Calculated properties

Within r2SCAN+rVV10, the band of the bend of OH bonded to Si (mixed with the Si-O stretch of OH bonded to Si; motion of the slab's own bonds; the 3rd highest in wavenumber of 3 such; one mode per cell) at the reacting site after the step Ta-O-H* + HfCl4 → Ta-O-HfCl3* + HCl (earlier: TaCl5 binds at O-H and loses Cl as HCl, then H2O replaces the grafted group's Cl with OH, releasing HCl (four times)) on SiO2(101) (α-cristobalite, 4.9 single silanols/nm²) (1.6 nm² cell) (remark: such values missed their lab check in r2SCAN+rVV10; the product may have lower forms) is found to have a ν̃_harm of 867 cm⁻¹.

Within PBEsol, the band of the twist of NH2 bonded to two Mo (mixed with the wag of NH2 bonded to two Mo; the higher in wavenumber of 2 such; one mode per cell) at the reacting site after the step N2H4 → NH2* + NH2* (N2H4 dissociates at its N-N bond) on bare Mo(110) (1.1 nm² cell) (remark: such values missed their lab check in r2SCAN+rVV10; the product may have lower forms) is found to have a ν̃_harm of 664 cm⁻¹.

Within rev-vdW-DF2, the band of the symmetric Hf-N stretch of N bonded to two C and Hf (mixed with the rock of CH3 bonded to N; symmetric N-C stretch of CH3 bonded to N; one mode per cell) at the reacting site after the step Si-H* + Hf(NMe2)4 → Si-Hf(NMe2)3* + HNMe2 on 4H-SiC(0001), with one H on each top Si atom (1.0 nm² cell) (remark: the product may have lower forms) is found to have a ν̃_harm of 535 cm⁻¹.

The band of the bend of OH bonded to two Hf (the 3rd highest in wavenumber of 4 such; 3 modes per cell) at the reacting site after the step O-H* + MoO2Cl2 → O-MoO2Cl* + HCl on hydroxylated monoclinic HfO2(001) (bridging OH density 7.6 nm⁻²) (1.1 nm² cell) was studied in r2SCAN+rVV10 (remark: such values missed their lab check in r2SCAN+rVV10; the product may have lower forms), where its ω_harm (intensity-weighted mean) equals 772 cm⁻¹ and its harmonic frequency ω of the deuterated analog (D for H) equals 583 cm⁻¹.

Within r2SCAN+rVV10, a gain peak (mostly the C-H stretch of CH bonded to two C) in the infrared difference spectrum (after less before, reacting groups only, field normal to the surface, 20 cm-1 line width) of the step Si-H* + CoCp2 → Si-C5H5* + CoH(C5H5) on H-saturated Si(100)-2×1 (two H per dimer, one on each Si) (1.2 nm² cell) (remark: the product may have lower forms) is found to have a ν̃_harm of 3211 cm⁻¹.

Within r2SCAN+rVV10, the band of the scissor of CH2 bonded to C and N (mixed with the antisymmetric deformation of CH3 bonded to C; the higher in wavenumber of 2 such; one mode per cell) at the reacting site before the step N-Hf(NH2)(NEtMe)2* + NH3 → N-Hf(NH2)2(NEtMe)* + HNEtMe (earlier: Hf(NEtMe)4 binds at N-H and loses NEtMe as HNEtMe, then NH3 replaces the grafted group's NEtMe with NH2, releasing HNEtMe) on β-Si3N4(0001) with 6.0 NH2 and 6.0 NH per nm² (1.5 nm² cell) (remark: such values missed their lab check in r2SCAN+rVV10) is found to have a ν̃_harm of 1503 cm⁻¹ and a harmonic frequency ω of the deuterated analog (D for H) of 1104 cm⁻¹.

Within r2SCAN+rVV10, the band of the bend of CH bonded to two C and Ru (mixed with the C-C stretch of CH bonded to two C and Ru; the 3rd highest in wavenumber of 7 such; one mode per cell) at the reacting site after the step C5H5* → C5H4* + H* (earlier: Cp is adsorbed alone) on bare Ru(0001) surface (1.0 nm² cell) (remark: such values missed their lab check in r2SCAN+rVV10; the product may have lower forms) is found to have a ν̃_harm of 1059 cm⁻¹.

Al substituting for Zn next to a Zn vacancy in ZnO (charge -1, C1 symmetry, local vibrational mode: the 6th highest of 7 found about its light atoms, in a phonon gap) was studied in r2SCAN (remark: its lab check passed, but had no case like this; the defect has a further local mode, which wasn't calculated), where its ν_harm equals 316 cm⁻¹.

Within PBEsol, the band of the symmetric C-H stretch of CH3 bonded to Si (3 modes per cell) at the reacting site after the step O-H* + SiMe3(NMe2) → O-SiMe3* + HNMe2 on O-capped TiN(111), 1 ML O at next-layer N sites, H on one O in three (0.9 nm² cell) (remark: such values missed their lab check in r2SCAN+rVV10; an idealized termination; the product may have lower forms) is found to have an ω_harm (intensity-weighted mean) of 2950 cm⁻¹.

The band of the S-H stretch of SH bonded to Ge (one mode per cell) at the reacting site before the step S-H* + SiMe3(NMe2) → S-SiMe3* + HNMe2 on fully passivated Ge(100)-2×1 with one SH on each dimer atom along one side of the row and one H on each along the other (1.3 nm² cell) was studied in rev-vdW-DF2, where its ν̃_harm equals 2540 cm⁻¹.

The band of the antisymmetric deformation of CH3 bonded to Al (2 modes per cell) at the reacting site after the step O-H* + O-AlMe2* → (O)2AlMe* + CH4 (earlier: AlMe3 monomer binds at O-H and loses Me as CH4) on amorphous InGaZnO4 with 6.9 OH per nm² (1.2 nm² cell) was studied in PBEsol (remark: such values missed their lab check in r2SCAN+rVV10; one small patch, and a learned potential made the glass; another conformer than in r2SCAN+rVV10; the product may have lower forms), where its ω_harm (intensity-weighted mean) equals 1374 cm⁻¹.